Simulation summary

Crystal, Method, Result
Fm-3m PbS(110) on I-42d CuAlSe2(101), r2SCAN+rVV10, work of interfacial separation 0.771 J/m2; closest atomic contact across the interface 2.25 Å; dipole-induced potential shift at the interface -1.28 eV
"Fm-3m Al(111) on I4/mcm Nb5Ge3(101), fit 3", r2SCAN+rVV10, work of interfacial separation 2.95 J/m2; closest atomic contact across the interface 2.63 Å; Φ(Al) − Φ(Nb5Ge3) 0.361 eV